Calculated properties

According to r2SCAN+rVV10, a C atom (in a molecule with no bond to the surface; bonded to O and 2 C; one of 2 alike) of intact adsorbed 2,2,6,6-tetramethyl-3,5-heptanedione (enol) on β-Si3N4(0001) with 6.0 NH2 and 6.0 NH per nm² (coverage 0.67 per nm²) has a C-O bond distance of 1.26 Å, a shortest C–C bond of 1.43 Å, a longest C–C bond length of 1.53 Å and a perpendicular height above the outermost heavy atom of the adsorbate-free substrate of 3.3 Å.
According to r2SCAN+rVV10, a C atom (bonded to O and Mo, and to 2 Si and Ti of the surface; one of 2 alike) of intact adsorbed Mo(CO)6 on clean (001)-oriented C54 TiSi₂ surface (areal coverage of 0.64 per square nanometer) (remark: the thin slab distorts; the surface is metastable, as it has a lower form; at best metastable, as a reacted form is lower) has a C-O bond distance of 1.48 Å, a C-Mo bond distance of 2.24 Å, a smallest r(C–Si) to a substrate atom of 1.90 Å, a largest C(adsorbate)–Si(surface) bond distance of 2.10 Å, a C–Ti bond length to the surface of 2.13 Å and a perpendicular height above the outermost heavy atom of the adsorbate-free substrate of 1.0 Å.
At the r2SCAN meta-GGA level, C on O's site next to Y on Hf's site in HfO2 (Pca21) (charge 0, at a 4-fold site of O, C1 symmetry) shows a length of the defect's C-O bond of 1.463 Å and a total spin moment m_spin of 1 Bohr magnetons.